DFT results

With HSE06, we obtain for C on O's site with added H near the interface of amorphous Al2O3 on amorphous In3GaZn2O8 (0.3 Å into the amorphous Al2O3 from interface 1) (remark: one site in one model; includes a wider rearrangement of the stack; not checked against measurements) a H binding energy at fixed charge state q = +4 (free-atom reference, positive = bound) of 2.22 eV, a H binding energy at fixed charge state q = +2 (free-atom reference, positive = bound) of 2.29 eV and a H binding energy at fixed charge state q = 0 (free-atom reference, positive = bound) of 2.51 eV.
Calculations on N on O's site with added H near the interface of amorphous HfO2 on amorphous In2O3 (0.6 Å into the amorphous In2O3 from interface 1) with r²SCAN (remark: one site in one model; includes a wider rearrangement of the stack; the passivant doesn't stay bonded at the defect; an unsure charge correction; its depth differs with its charge; not checked against measurements) yield a H binding energy at fixed charge state q = +4 (free-atom reference, positive = bound) of 3.18 eV.
With HSE06, we obtain for C_O-H complex near the a-SiO2/a-InGaZnO4 interface (distance from interface 1 into the amorphous SiO2: 1.2 Å) (remark: one site in one model; includes a wider rearrangement of the stack; an unsure charge correction; its depth differs with its charge; not checked against measurements) a H binding energy at fixed charge state q = +2 (free-atom reference, positive = bound) of 1.62 eV.
With HISS, we obtain for P on Si's site with added H near the interface of HfO2/SiO2 on Si(001) (2.1 Å into the Si from interface 1, the upper (001) face of Si against SiO2) (remark: one site in one model; includes a wider rearrangement of the stack; not checked against measurements) a H binding energy at fixed charge state q = +1 (free-atom reference, positive = bound) of 0.86 eV, a H binding energy at fixed charge state q = 0 (free-atom reference, positive = bound) of 3.11 eV, an Eb vs. free H atom (EF = EV of Si, positive if bound) of 2.35 eV, a BE relative to gas-phase atomic H (EF = (EC + EV)/2 of Si, positive = favorable binding) of 3.06 eV and a H binding energy with respect to the isolated atom, Fermi energy at the conduction-band edge of Si (positive if binding is favourable) of 3.11 eV.
With HSE06+D3(BJ), we obtain for V_O+H near the a-Al2O3/SnO(001) interface (within SnO, 2.7 Å from interface no. 1) (remark: one site in one model; includes a wider rearrangement of the stack; the passivant doesn't stay bonded at the defect; not checked against measurements) a H binding energy at fixed charge state q = +2 (free-atom reference, positive = bound) of 2.09 eV.
With HISS, we obtain for C on O's site with added H near the interface of amorphous Al2O3 on bixbyite In2O3(001) (6.2 Å into the bixbyite In2O3 from interface 1) (remark: one site in one model; a nearby site is lower; a lower state of another sort isn't counted; includes a wider rearrangement of the stack; an unsure charge correction; not checked against measurements) a H binding energy at fixed charge state q = +4 (free-atom reference, positive = bound) of 1.81 eV.
Calculations on P on Si's site with added H near the interface of nitrided SiO2 on the polar faces of 4H-SiC (3.3 Å into 4H-SiC from interface 1, Si face (0001) of 4H-SiC against nitrided SiO2) with r²SCAN (remark: one site in one model; not checked against measurements) yield a H binding energy at fixed charge state q = +1 (free-atom reference, positive = bound) of 0.89 eV.